Computed values

[r2SCAN on r2SCAN+rVV10 geometries] OH-terminated amorphous SiO2 (4.1 OH nm⁻²), Sb atom (in ClSb; bonded to Cl, and to 2 O of the surface) of the adsorbed product of the step O-H* + O-SbCl2* → (O)2SbCl* + HCl (earlier: SbCl3 binds at O-H and loses Cl as HCl), surface coverage 0.69 nm⁻² (remark: one small patch, and a learned potential made the glass; the surface is metastable, as it has a lower form; the product may have lower forms): Bader effective charge of antimony in the ground state = 1.90 e